compound & symmetry & system & method & theoretical band-gap energy [eV] \\
\hline
Hf$_6$CN$_5$ & C2/m, no. 12 & (100) slab, t$_{film}$ = 13.5 Å & AM05 & 0.00 \\